In3AlP2Bi2 [P1] / DFT (PBEsol) / volume 29.5 Å³/atom
intermetallic Ni3Ga [I4/mmm, #139], +1.5% strain along [110], no Poisson relaxation / PET-MAD-S 1.6 (machine-learned potential) / energy relative to the unstrained cell 2.176 meV/atom / uniaxial stress, positive in tension 4.161 GPa
intermetallic Mn2AgAl3 [P4/mmm, #123], -4.5% strain along [001], no Poisson relaxation / DFT (PBEsol) / uniaxial stress, positive in tension -6.184 GPa
spinel nickel germanate, -3% [110] uniaxial strain / HSE06 hybrid DFT / largest spin moment on one atom 1.709 μB / energy relative to the unstrained cell 7.354 meV/atom / uniaxial stress, positive in tension -7.790 GPa; vs measured: unstrained Ni2GeO4 (cubic, Fd-3m): ordered moment = 2.2 μB (for Ni, 4.2 K)
potassium beryllium arsenide (KBe4As3) [P4/mmm, #123] / r2SCAN+SOC / mean electron effective mass 0.40 m_e
In2Al5P6As [R3m, #160], ε_biax = -0.75% in the (11-20) plane / DFT (PBEsol) / mean electron effective mass 0.35 m_e
LaCsSeTe [R3m] / TPSS / hole mass (harmonic mean over directions) 0.591 m_e
intermetallic Zr3Ir2RhIn3 [P-62m, #189] / r2SCAN meta-GGA / density of states within about 0.2 eV of the Fermi level 0.482 states/eV per atom